Simulation summary

When the (101) facet of Nb₅S₄ [I4/m, no. 87] (12.5-Å-thick slab) is calculated with MS-B86bl (remark: doubtful: it includes the strain energy of another functional's geometry), the surface energy is 1.38 J m⁻². We ran PET-OMat-S (machine-learned potential) on Ag2FeSnSe4 [Pmn21] (remark: not the ground state) and found that its V/N is 26.9 A^3/atom. We ran SevenNet-0 (machine-learned potential) on the (110) facet of Mn₃P [I4̄, no. 82] (12.4-Å-thick slab) and found that its surface energy is 1.66 J m⁻². When La₂Ni₂Pd₄B [I4/mmm, no. 139] is calculated with PBEsol, the formation energy is -0.55 eV atom⁻¹.